Calculated properties

formula; space group; case; method; a-axis lattice thermal conductivity [W/m·K]; κL,b [W/m·K]; c-axis phonon thermal conductivity kph [W/m·K]
GaZrSbO6; P42nm; at 600 K; r²SCAN; 5.2; 5.2; 5.6